DFT results

| Formula | System | Theory | Remark | Result |
|---|---|---|---|---|
| Si(110) with an adlayer of H | band of the bend of SiH bonded to Ge and two Si (2 modes per cell) at the reacting site after the step H* + H* → H2(g) (at two bonded surface atoms (Si-H and Ge-H)), 1.3 nm² cell | r2SCAN+rVV10 | not checked against measurements; this method's intensities are noisy on Si and Ge, and weak ones by twofold or more; the product may have lower forms | integrated IR absorption intensity per cell, polarised along the surface normal 1.3 km/mol |
| α-cristobalite SiO2(101) with 4.9 single silanols per nm² | band of the C-C stretch of CH bonded to two C and Ru (the higher in wavenumber of 2 such; 2 modes per cell) at the reacting site after the step O-H* + RuCp2 → O-Ru(C5H5)* + CpH, 1.6 nm² cell | DFT (PBEsol) | not checked against measurements; the product may have lower forms; rough, from few k-points | infrared intensity per cell, sum of the two in-plane polarizations 2.1 km/mol |